Calculated properties

Crystal  Space group  Functional  Remark  Computed band gap [eV]
orthorhombic aluminum orthotantalate (AlTaO4)  Pbcn  DFT-HSE06  -  4.99
tetragonal Ca2Nd2Sb2O  I4/mmm  DFT-r2SCAN  4f levels left out  0.00
tetragonal Li2FeF4  P4/mmm  r2SCANh  -  3.13
monoclinic HfTi2O6  C2/m  DFT-HSE06  -  4.69
Sc4Pt4BiSb3  P-43m  DFT-r2SCAN  -  0.64
tetragonal rhodium orthovanadate (RhVO4)  I4_1md  DFT-HSE06  -  1.34
orthorhombic BaYCuTe3  Cmcm  an optimally tuned hybrid with spin-orbit coupling  -  1.26
tetragonal V3As2O9  P4bm  r2SCAN+U  -  2.55